Simulation summary

Q: What does DFT (r2SCAN) give for rhombohedral ordered ZnSe0.5Te0.5(11-20) surface (space group R3m, no. 160) (8.3 Å slab)?
A: The mean distance to the nearest neighbour is 2.458 Å, the distance between the film's outermost nuclei is 7.004 Å and the shortest distance between two atoms is 2.389 Å.

Q: What does DFT (PBEsol) give for trigonal InGaAlP3(11-20) surface (space group P3m1, no. 156) (5.9 Å slab)?
A: The mean distance to the nearest neighbour is 2.369 Å, the distance between the film's outermost nuclei is 4.660 Å and the shortest distance between two atoms is 2.314 Å.